First-principles data

* colquiriite-type LiSrAlF6: B3LYP atomic volume 13 Å³ per atom
* zinc-blende CdSe [F-43m]: OFR2 heat of formation -0.7 eV/atom [measured: CdSe (α, P63mc): formation enthalpy -142.3 kJ/mol (298.15 K, third law evaluation, transpiration vapour pressure)]